| compound | space group | case | theory | magnetization M [μB/atom] |
|---|---|---|---|---|
| VOBr | Pmmn | sheet, 1 layer | PBE+D3(BJ) | 0.67 |
| Mn3Sn | P63/mmc, #194 | - | optB86b-vdW | 1.30 |